[CCSD(T)//ωB97X-D3(BJ)] dissociative attachment process e + SiH2Cl → Cl⁻ + SiH2 in the gas phase (remark: not checked against measurements): thermochemical threshold at 0 K = 0.10 eV